{"formula": "In7Te10", "sg": "R32", "xc": "r2SCAN+rVV10", "remark": "without LO-TO splitting", "highest-frequency Γ mode without LO–TO splitting [cm⁻¹]": 198}
{"formula": "Mn5Co", "sg": "Cmmm", "xc": "r2SCAN meta-GGA", "remark": "without LO-TO splitting", "highest-frequency Γ mode without LO–TO splitting [cm⁻¹]": 251}
{"formula": "Sr4Ru2O9", "sg": "P321", "xc": "r2SCAN meta-GGA", "remark": "without LO-TO splitting", "highest-frequency Γ mode without LO–TO splitting [cm⁻¹]": 763}
{"formula": "boron sulfide", "sg": "P21/c", "xc": "r2SCAN+rVV10", "remark": "without LO-TO splitting", "highest-frequency Γ mode without LO–TO splitting [cm⁻¹]": 1041}